Computed values

compound  space group  case  theory  remark  result
iron  Im$\bar{3}$m  pure shear stress on the (001) plane in the [100] direction  PBEsol  -  magnetic moment (per 1-atom cell, at 17.5% shear strain) 2.22 μB; magnetic moment (per 1-atom cell, at 18.4% shear strain) 2.23 μB; magnetic moment (per 1-atom cell, at 18.8% shear strain) 2.23 μB; magnetic moment (per 1-atom cell, at 19.2% shear strain) 2.24 μB
amorphous SiO$_2$ with 4.1 OH groups/nm²  -  N atom (in a molecule with no bond to the surface; bonded to 2 C; accepting an H bond from O) of intact adsorbed pyridine, adsorbed at an areal density of 0.69/nm²  PBEsol ΔSCF on r2SCAN+rVV10 geometries  not checked against measurements; one small patch, and a learned potential made the glass; the surface is metastable, as it has a lower form  core-level N 1s binding-energy shift (relative to N bonded to 2 C in gaseous pyridine) 0.36 eV